formula & symmetry & method & result \\
\hline
rhombohedral BaClSTl & No. 160 & r2SCAN+SOC & valence-band spin-splitting energy 0.00 meV; linear-in-k valence-band spin-splitting parameter 0.08 eV Å; conduction-band spin splitting 0.00 meV; spin-splitting coefficient α for conduction electrons 0.09 eV Å \\
trigonal MoSe$_{4}$Te$_{4}$W$_{3}$ & No. 156 & r2SCAN+SOC & valence-band spin-splitting energy 8 meV; conduction-band spin splitting 18 meV \\
monoclinic C$_{16}$H$_{16}$N$_{2}$O$_{2}$S$_{2}$ & No. 15 & r2SCAN+SOC & valence-band spin-splitting energy 0.00 meV; linear-in-k valence-band spin-splitting parameter 0.00 eV Å; conduction-band spin splitting 0.00 meV; spin-splitting coefficient α for conduction electrons 0.00 eV Å \\
SbO2 & Pna21 & r2SCAN+SOC & valence-band spin-splitting energy 0.00 meV; conduction-band spin splitting 0.00 meV \\
trigonal BaNbO$_{6}$Sb & No. 163 & r2SCAN+SOC & valence-band spin-splitting energy 0.00 meV; linear-in-k valence-band spin-splitting parameter 0.00 eV Å; conduction-band spin splitting 0.00 meV; spin-splitting coefficient α for conduction electrons 0.00 eV Å \\
CsSr2IO6 & R3 & r2SCAN+SOC & valence-band spin-splitting energy 0.00 meV; conduction-band spin splitting 0.00 meV \\
Ba3SrMg2Te2O12 & R3m & r2SCAN+SOC & valence-band spin-splitting energy 0.00 meV; conduction-band spin splitting 0.00 meV \\
monoclinic C$_{2}$H$_{14}$N$_{2}$O$_{6}$P$_{2}$ & No. 14 & r2SCAN+SOC & valence-band spin-splitting energy 0.00 meV; linear-in-k valence-band spin-splitting parameter 0.00 eV Å; conduction-band spin splitting 0.00 meV; spin-splitting coefficient α for conduction electrons 0.00 eV Å \\
monoclinic Br$_{4}$CaGe & No. 12 & r2SCAN+SOC & valence-band spin-splitting energy 0.00 meV; linear-in-k valence-band spin-splitting parameter 0.00 eV Å; conduction-band spin splitting 0.00 meV; spin-splitting coefficient α for conduction electrons 0.00 eV Å \\
monoclinic NaRbS$_{3}$Zr & No. 15 & r2SCAN+SOC & valence-band spin-splitting energy 0.00 meV; linear-in-k valence-band spin-splitting parameter 0.00 eV Å; conduction-band spin splitting 0.00 meV; spin-splitting coefficient α for conduction electrons 0.00 eV Å \\
monoclinic As$_{2}$O$_{3}$ & No. 5 & r2SCAN+SOC & valence-band spin-splitting energy 0.00 meV; linear-in-k valence-band spin-splitting parameter 0.05 eV Å; conduction-band spin splitting 9 meV; spin-splitting coefficient α for conduction electrons 0.14 eV Å \\
triclinic Ca$_{2}$O$_{8}$Sb$_{2}$ & No. 2 & r2SCAN+SOC & valence-band spin-splitting energy 0.00 meV; linear-in-k valence-band spin-splitting parameter 0.00 eV Å; conduction-band spin splitting 0.00 meV; spin-splitting coefficient α for conduction electrons 0.00 eV Å \\